Calculated properties

Compound; Case; Theory; Remark; Result
W(110) surface covered by half a monolayer of oxygen on triply coordinated sites in a (2×1) pattern; "reaction MoO2Cl2 → MoO2Cl* + Cl* at a full inhibitor layer of aniline (bound by aniline → C6H6N* + ½ H2; 3.5 per nm²), less one molecule per cell,, A = 1.70 nm² per cell"; r²SCAN+rVV10; not checked against measurements; ΔE_rxn (separated reactants → adsorbed products) -2.34 eV
hydrogen-terminated silicon (110) surface with one H atom on each topmost Si; reaction Si-H* + GeCl4 → Si-Cl* + GeHCl3, A = 1.25 nm² per cell; r²SCAN+rVV10; -; "d_TS(Si–Cl) of the bond formed in the reaction 2.70 Å; d_TS(Ge–H) of the bond formed in the reaction 1.76 Å; Si–H separation at the saddle point for the bond that breaks 1.67 Å; Ge–Cl separation at the saddle point for the bond that breaks 2.28 Å; lower bound on the imaginary frequency of the transition state 163 1/cm; ΔE_ZPE of the transition state with respect to the isolated reactants -0.01 eV"
pristine Ru(0001); "bis(ethylcyclopentadienyl)ruthenium adsorbed on a full inhibitor layer of chlorotrimethylsilane (bound by SiMe3Cl → SiC3H8Cl* + ½ H2; 2.5 per nm²), less one molecule per cell,, A = 1.57 nm² per cell"; r²SCAN+rVV10; "not checked against measurements; a better pose may have been missed; includes a rearrangement of the surface; the inhibitors move aside, over an unknown barrier"; adsorption energy of the intact molecule, negative when bound -0.49 eV
clean (100) surface of TiN; reaction Co(CO)3(NO) → O* + C3CoNO3*, A = 1.16 nm² per cell; optB88-vdW//r²SCAN+rVV10; "r2SCAN+rVV10 missed its lab check on barriers; its electronic state is in doubt; other bonds change too; the adsorbed molecule has a nearly broken bond"; activation barrier from the adsorbed state 0.58 eV
pristine Mo(110); "MoO2Cl2 adsorbed on a full inhibitor layer of (dimethylamino)dimethyl(3,3,3-trifluoropropyl)silane (bound by SiMe2(C2H4CF3)(NMe2) → SiC7H15NF3* + ½ H2; 2.0 per nm²), A = 1.54 nm² per cell"; transition-state theory on optB88-vdW//r²SCAN+rVV10; "not checked against measurements; the adsorbed precursor is ionized, so this holds only at about one per cell; with estimated vibrations"; "activation energy for molecular desorption from the Arrhenius equation at 400 °C 0.79 eV; log10 of the rate constant for non-dissociative desorption in s⁻¹ at 250 °C 8.8; log10 of the rate constant for non-dissociative desorption in s⁻¹ at 400 °C 10.6; log10 of the rate constant for non-dissociative desorption in s⁻¹ at 550 °C 11.6"
pristine Cu(111); "reaction Co(CO)3(NO) → Co(CO)2(NO)* + CO* at a full inhibitor layer of aniline (bound by aniline → C6H6N* + ½ H2; 5.4 per nm²), A = 1.48 nm² per cell"; r²SCAN+rVV10; "a surface atom is drawn up, over an unknown barrier; an unconfirmed saddle"; "reacting Co–C bond distance at the saddle point 2.95 Å; reacting C–Cu bond distance at the saddle point 1.83 Å"
a-HfO₂ (6.7 OH/nm²); "reaction Hf(NMe2)4 → HfC8H24N4(H)* (in which the surface's O-H bond parts, with what it took from the surface in brackets; Hf(NMe2)4 = tetrakis(dimethylamido)hafnium) at a full inhibitor layer of dichlorodimethylsilane (bound by SiMe2Cl2 + H* → SiC2H6Cl* + HCl; 3.3 per nm²), A = 1.19 nm² per cell"; optB88-vdW//r²SCAN+rVV10; "not checked against measurements; one patch of a glass that a learned potential made"; "apparent activation energy relative to the separated reactants -0.15 eV; activation barrier from the adsorbed state 0.84 eV; ΔE_rxn (separated reactants → adsorbed products) -0.72 eV"
amorphous Si₂N₂O substrate exposing 1.7 NH₂, 3.4 OH and 3.4 NH sites per square nanometer; reaction Ru(dmbd)(CO)3 → Ru(dmbd)(CO)2* + CO (Ru(dmbd)(CO)3 = tricarbonyl(2,3-dimethylbutadiene)ruthenium), in-plane cell area 1.18 nm², pressure of the gas 10 Pa; transition-state theory on r²SCAN+rVV10; "this method missed its lab check on sticking probabilities; its edge-sharing tetrahedra may be unusually reactive; one patch of a glass that a learned potential made; the slab has a lower form"; "log10 of the site-normalized net reaction rate in s⁻¹ at 150 °C, with competing channels neglected -12.4; log10 of the site-normalized net reaction rate in s⁻¹ at 250 °C, with competing channels neglected -10.3; log10 of the site-normalized net reaction rate in s⁻¹ at 350 °C, with competing channels neglected -8.9; log10 of the site-normalized net reaction rate in s⁻¹ at 450 °C, with competing channels neglected -7.9"
amorphous MoO3 with 4.1 OH per nm² (a model of molybdenum's native oxide), carrying the product of O-H* + Ru(tmm)(CO)3 → O-Ru(CO)3(tmm·H)*; reaction Ru(CO)3(tmm·H)* + H2 → RuH(CO)3(tmm·H)* + H* (with that H on an atom that held the fragment), in-plane cell area 1.46 nm², pressure of the gas 10 Pa; transition-state theory on r²SCAN+rVV10; "not checked against measurements; a lower path may exist; one patch of a glass that a learned potential made; the path was followed in a higher electronic state; with estimated vibrations"; "log10(ν / s⁻¹) of the reaction out of the adsorbed state at 250 °C 10.3; log10 of the first-order rate constant for reaction of the adsorbed species, in s⁻¹, at 250 °C -7.7"
disordered RuO₂/Ru(0001) with 3.8 OH nm⁻², a stand-in for ruthenium's native oxide; "reaction O-H* + Hf(NMe2)4 → O-Hf(NMe2)3* + HNMe2 (Hf(NMe2)4 = tetrakis(dimethylamido)hafnium) at a full inhibitor layer of pyridine (bound by pyridine → pyridine*; 1.9 per nm²), less one molecule per cell,, A = 1.57 nm² per cell"; rev-vdW-DF2//r²SCAN+rVV10; "not checked against measurements; from a constrained structure, not a true saddle; its electronic state is in doubt; one patch of a glass that a learned potential made"; "apparent activation energy relative to the separated reactants -2.43 eV; transition-state destabilization by the inhibitor (positive if raised), inhibited minus uninhibited surface at their respective best sites 0.37 eV"
wz-CoO(0001) with 5.7 bridging OH nm⁻², as a model of the native oxide on cobalt; reaction SiMe2(NMe2)2 → SiMe2(NMe2)* + NMe2* (SiMe2(NMe2)2 = bis(dimethylamino)dimethylsilane), A = 1.40 nm² per cell; HSE06-D3(BJ)//r²SCAN+rVV10; not checked against measurements; ΔE_rxn (separated reactants → adsorbed products) -1.19 eV
amorphous SiO2 with 4.1 OH per nm²; "tricarbonyl(trimethylenemethane)ruthenium adsorbed on a full inhibitor layer of phenol (bound by phenol + OH* → C6H5O* + H2O; 4.1 per nm²), less one molecule per cell,, 1.45 nm² cell"; optB88-vdW//r²SCAN+rVV10; "not checked against measurements; one patch of a glass that a learned potential made; the slab has a lower form"; adsorption energy of the intact molecule, negative when bound -0.81 eV
amorphous WO3 with 4.1 OH per nm² (a model of tungsten's native oxide); "reaction C6H11* + H2 → C6H12 + H* at a full inhibitor layer of 3-hexyne (bound by hexyne + H* → C6H11*; 2.7 per nm²), 1.46 nm² cell"; rev-vdW-DF2//r²SCAN+rVV10; "r2SCAN+rVV10 missed its lab check on layers' densities and losses; one patch of a glass that a learned potential made"; "ΔE_rxn (separated reactants → adsorbed products) -0.34 eV; reaction energy from the separated reactants to the separated products -0.30 eV; ΔE_des (gaseous product) 0.04 eV"
amorphous Al₂O₃ with 7.2 OH per nm², carrying the product of O-H* + MoO₂Br₂ → O-MoO₂Br* + HBr; reaction MoO2Br* + H2 → MoHOBr(OH)*, A = 1.11 nm² per cell; r²SCAN+rVV10; "one patch of a glass that a learned potential made; the slab has a lower form"; "d_TS(H–O) of the bond formed in the reaction 1.25 Å; d_TS(Mo–H) of the bond formed in the reaction 1.90 Å; H-H separation in the transition state, bond broken in the reaction 1.04 Å; lower bound on the imaginary frequency of the transition state 1516 1/cm"
pristine Co(0001); reaction HfCp2Me2 → Hf(C5H5)2Me* + Me* (HfCp2Me2 = bis(cyclopentadienyl)dimethylhafnium), A = 0.84 nm² per cell; rev-vdW-DF2//r²SCAN+rVV10; "r2SCAN+rVV10 missed its lab check on barriers; an approximate top, which may be no true saddle; crowded by its periodic images"; "activation barrier from the adsorbed state 0.23 eV; apparent activation energy relative to the separated reactants -0.79 eV"
amorphous TiO₂ with 4.1 OH per nm², carrying the product of O-H* + MoO₂Br₂ → O-MoO₂Br* + HBr; reaction MoO2Br* + H2 → MoHO2* + HBr, in-plane cell area 1.46 nm², pressure of the gas 10 Pa; transition-state theory on optB88-vdW//r²SCAN+rVV10; "not checked against measurements; one patch of a glass that a learned potential made; the precursor's own reaction is doubtful"; "Arrhenius activation energy E_a with the adsorbed state as initial state, T = 250 °C 1.21 eV; log10 of the first-order rate constant for reaction of the adsorbed species, in s⁻¹, at 250 °C -1.9; log10 k_r (reverse reaction, k_r in s⁻¹) at 250 °C 8.8; Arrhenius activation energy for desorption of the gaseous product at 250 °C 0.39 eV; log10 of the desorption rate constant of the gaseous product in s⁻¹ at 250 °C 11.2; log10 of the reaction probability at 250 °C -14.2"
OH-terminated hexagonal La₂O₃(0001) at a coverage of 10.0 OH nm⁻²; "reaction MoO2Cl2 → MoO2Cl* + Cl* at a full inhibitor layer of aniline (bound by aniline + OH* → C6H6N* + H2O; 3.3 per nm²), less one molecule per cell,, in-plane cell area 1.20 nm², pressure of the gas 10 Pa"; transition-state theory on optB88-vdW//r²SCAN+rVV10; "not checked against measurements; from a constrained structure, not a true saddle; the slab has a lower form; the surface has many forms, and lower ones may exist; with estimated vibrations"; log10 of the first-order rate constant for reaction of the adsorbed species, in s⁻¹, at 400 °C 11.2
H/4H-SiC(0001) (one H on every first-layer Si); reaction Mo(PhEt)2 → Mo(PhEt)* + PhEt (Mo(PhEt)2 = bis(ethylbenzene)molybdenum), A = 0.98 nm² per cell; rev-vdW-DF2//r²SCAN+rVV10; "r2SCAN+rVV10 missed its lab check on barriers; a lower path may exist; crowded by its periodic images; on the hexagonally stacked one of this polytype's two terraces"; activation barrier from the adsorbed state 2.23 eV
bare Rh(111); "MoCl5 adsorbed on a full inhibitor layer of (dimethylamino)trimethylsilane (bound by SiMe3(NMe2) → SiC5H14N* + ½ H2; 2.0 per nm²), less one molecule per cell,, 0.99 nm² cell"; rev-vdW-DF2//r²SCAN+rVV10; "not checked against measurements; its electronic state is in doubt; r2SCAN+rVV10's magnetism here may be an artefact"; adsorption energy of the intact molecule, negative when bound -3.83 eV
bare WC(0001) with W termination; tricarbonyl(2,3-dimethylbutadiene)ruthenium adsorbed, in-plane cell area 0.88 nm², pressure of the gas 10 Pa; transition-state theory on r²SCAN+rVV10; not checked against measurements; log10 θ_eq of the intact molecule at 250 °C, neglecting reactions 0.0
bare Ir(111); "reaction SiC5H14N* → SiC4H12N* + CH* + H* at a full inhibitor layer of (dimethylamino)trimethylsilane (bound by SiMe3(NMe2) → SiC5H14N* + ½ H2; 1.9 per nm²), 1.59 nm² cell"; transition-state theory on r²SCAN+rVV10; "this method missed its lab check on layers' densities and losses; with estimated vibrations"; "forward Arrhenius activation energy at 250 °C 0.40 eV; log10 of the forward pre-exponential factor (in s⁻¹) at 250 °C 13.0; log10 of the forward rate constant in s⁻¹ at 250 °C 9.2; log10(r_fwd / s⁻¹) per site at 250 °C, reverse reaction neglected 9.2"
a-Si₃N₄ (F: 4.3 nm⁻², NH: 4.3 nm⁻²); bis(ethylbenzene)molybdenum adsorbed, A = 1.16 nm² per cell; rev-vdW-DF2//r²SCAN+rVV10; "not checked against measurements; a structure isn't fully relaxed; crowded by its periodic images; one patch of a glass that a learned potential made; the slab has a lower form"; adsorption energy of the intact molecule, negative when bound -0.82 eV